1. Co1 Ge2 O6 Zn1 in C2/c: PBEsol+DMFT at 600 K magnetic ions' share of the states at the poorer edge of that gap 0.0 %